Simulation summary

## SnPb4S5 (C2/m, no. 12)
HSE06 results
mean distance between the sulfur site and the 6 closest atoms: 2.970 angstrom